First-principles data

compound, case, functional, remark, net Bader charge on the Si atom involved in the reaction at the transition state [e], net Bader charge on the O atom involved in the reaction at the transition state [e], net Bader charge on the Cl atom involved in the reaction at the transition state [e], net Bader charge on the H atom involved in the reaction at the transition state [e]
"OH-terminated SiO2(101) (α-cristobalite, single silanols, 4.9 OH nm⁻²)", "etch step (*O)3Si(NH2) + HCl(g) → (*O)2SiCl(NH2) + *OH (HCl breaking the Si-O back bond), computational cell spanning 1.63 nm² in the surface plane", r2SCAN+rVV10, charges from the smooth valence density, 3.12, -1.50, -0.74, 0.69